Simulation summary

| compound | case | functional | remark | ⁶⁷Zn A-tensor principal value closest to zero [MHz] | zinc-67 hyperfine interaction along the principal axis of intermediate coupling strength [MHz] | largest-magnitude principal value of the ⁶⁷Zn hyperfine tensor [MHz] |
|---|---|---|---|---|---|---|
| zinc monoxide | (V_{Zn} + Mg_{Zn}) complex, charge 0, spin 1, about C1 symmetry, nucleus: Zn with 4 O at 1.94 to 2.01 Å, 2.01 Å from the atom with the most spin | HSE06 | the isotropic part lacks core polarization | -8.39 | -8.87 | -11.4 |